Calculated properties

Formula  Symmetry  System  Functional  Result
Hf2InN  P6_3/mmc  (11-20) in-plane biaxial strain of +1%  PET-MAD-S 1.6 (machine-learned potential)  mean atomic volume 17.1 Å³ per atom
LaIrGe2Sn  I4mm  -  rev-vdW-DF2  lowest optical phonon frequency at Γ (imaginary shown as negative) 66.29 cm^-1
Rb3KI4  Cmmm  -  r²SCAN  lowest optical phonon frequency at Γ (imaginary shown as negative) 25.86 cm^-1; relative permittivity εr (electronic contribution, averaged over directions) 2.663; directionally averaged long-wavelength refractive index 1.632
VPd2Zn  Fmmm  -  GGA-PBEsol  mean atomic volume 13.9 Å³ per atom